{"formula": "single H substituting for one O in amorphous Sn–Zn oxide of composition Sn:Zn = 1:1", "case": "total charge -1, H lying 2.43 Å from the closest O and forming bonds of 1.73, 1.86 and 2.13 Å to Zn", "xc": "r2SCAN meta-GGA", "remark": "a learned potential made the glass; this method's wavenumbers just missed their lab check", "highest harmonic wavenumber of H [cm⁻¹]": 1202, "net atomic charge of H from Bader analysis [e]": -0.46}